Computed values

Within HSE06 ΔSCF, a Ge atom (bonded to 4 O at 1.65 to 1.81 Å; 1.7 Å from the defect's centre; 4.2 Å into the amorphous GeO2 from the interface) at an O dangling bond (backed by one Ge) (charge -1; 5.1 Å into the amorphous GeO2 from the interface) in a stack of GeO2/Ge(001) (remark: atoms' shifts narrowly missed their lab check; one small model of the interface) is found to have a Ge 2p chemical shift relative to the same atom in the absence of the defect of -2.03 eV.